DFT results

With ωB97M-V//ωB97X-D3(BJ), we obtain for the homogeneous gas reaction SiH₃N(CH₃)₂ + H → SiH₂N(CH₃)₂ + H₂ (abstraction by H) a ΔH_r(T = 298 K) of -56.3 kJ mol⁻¹, a ΔG_rxn (100 °C, 1 bar) of -62.6 kJ mol⁻¹, a ΔG_rxn (200 °C, 1 bar) of -64.5 kJ mol⁻¹, a ΔG_rxn (300 °C, 1 bar) of -66.4 kJ mol⁻¹ and a ΔG_rxn (400 °C, 1 bar) of -68.4 kJ mol⁻¹. Calculations on the gas-phase reaction HfCl4 + Si(NH2)(OSiH3)3 → Hf(NHSi(OSiH3)3)Cl3 + HCl (second reactant: a molecular model of an amino group on oxide; surface modeled: silicon oxynitride) with PW6B95-D3(BJ)//ωB97X-D3(BJ) (remark: not checked against measurements; the pair has a much lower bound form, so the molecule may stay on the site instead; the new group bends back onto the metal, which a surface may not allow) yield a ΔH_r(T = 298 K) of 20.6 kJ mol⁻¹.